Simulation summary

We ran MACE-MPA-0 (machine-learned potential) on ordered WIn₀.₅Ga₀.₅O₄ [Imm2] (at 6 GPa) (remark: without LO-TO splitting) and found that its top optical phonon is 754 cm-1. We ran PBEsol on VNbC₂ [I4₁/amd] (remark: without LO-TO splitting) and found that its top optical phonon is 642 cm-1. We ran PBEsol on Cu₅Ge [R32] (+1.6% biaxial strain in the (0001) plane) (remark: without LO-TO splitting) and found that its top optical phonon is 249 cm-1. We ran LDA on tetragonal CHN (at 3 GPa) (remark: without LO-TO splitting) and found that its top optical phonon is 2822 cm-1.